First-principles data

Task: estimate the vdW-DF result for MgSnSeTe (P63mc).
Answer: effective mass of electrons 0.34 m_0